1. bare buckled-dimer Si(100)-p(2×2) vs a-SiO₂ (4.1 OH/nm²), initial uptake of BCl3 with no inhibitor, precursor at 10 Pa: transition-state theory on optB88-vdW//r2SCAN+rVV10 (no better than guessing on published processes) (remark: r2SCAN+rVV10 missed its lab check on sticking probabilities; first steps on ideal surfaces, not a film's selectivity; one patch of a glass that a learned potential made; the limits are for a further step that takes 1 s or no time; the slab has a lower form; this approach missed its lab check on selectivity; uptake on bare Si may be too high) lower bound on log10 of the ratio of the uptake rate on bare Si to that on SiO₂ at 500 °C -0.6, lower bound on log10 of the ratio of the uptake rate on bare Si to that on SiO₂ at 600 °C -1.9, upper bound on log₁₀[r_uptake(bare Si)/r_uptake(SiO₂)] at T = 500 °C 1.2, upper bound on log₁₀[r_uptake(bare Si)/r_uptake(SiO₂)] at T = 600 °C 1.5